First-principles data

According to DD-RSH-CAM, the point defect Sr_{Ga} in rhombohedral ZnInGaO4 [#160] has a strontium displacement from the lattice site in the +1 charge state of 0.33 Å.
At the HSE level, the point defect Sr_{Sn} in rutile SnO2 [#136] shows a strontium displacement from the lattice site in the +1 charge state of 0.60 Å, a distance between Sr and its nearest neighbor O in the 0 charge state of 2.29 Å and a strontium displacement from the lattice site in the 0 charge state of 0.44 Å.